DFT results

monoclinic Ag1 Au1 F2 O4 Sr4 [C2/m] by r2SCAN meta-GGA → volume 19.2 Å³/atom
LaAlTeSe [Pm], 1 + 1 superlattice by r2SCAN meta-GGA → bulk modulus 53 GPa
orthorhombic Al1 Ga1 Mg1 Se4 [P222], periodic 1/1 multilayer by PET-OMAD-S (machine-learned potential) → elastic Debye temperature 251.8 K
orthorhombic In2 Ir1 Sn2 [Aea2], periodic 1/1 multilayer by PET-MAD-S 1.6 (machine-learned potential) → elastic Debye temperature 237.8 K
orthorhombic ordered GeAs0.5P0.5 [Amm2], periodic 3/3 multilayer by SOGGA → volume 18.3 Å³/atom
monoclinic ordered Si0.5Ge0.5O2 [P21], periodic 2/2 multilayer by GGA-PBEsol → mean electron effective mass 0.56 m_e
monoclinic Hg2 Mg1 S1 Se4 Te1 Zn3 [Cm], periodic 1/1 multilayer by GGA-PBEsol → calculated band gap 0.17 eV
HfV3 [P4/nmm] by PET-MAD-S 1.6 (machine-learned potential) → formation energy 0.07 eV/atom
Ru2NiPt8Au [Pmm2], 2 + 2 superlattice by r2SCAN meta-GGA (remark: doubtful) → volume 15.1 Å³/atom
tetragonal ordered Hf1.5Zr1.5Ru2Ir [P4/mmm], periodic 1/1 multilayer by optB88-vdW → density of states within about 0.4 eV of the Fermi level 0.619 states/eV per atom
trigonal ordered Hf0.5Zr0.5CuGa [P-3m1], periodic 1/1 multilayer by DFT-LDA → density of states within about 0.4 eV of the Fermi level 0.657 states/eV per atom
tetragonal Hf2 Ir3 [I4/mmm] by TM → density of states within about 0.4 eV of the Fermi level 0.747 states/eV per atom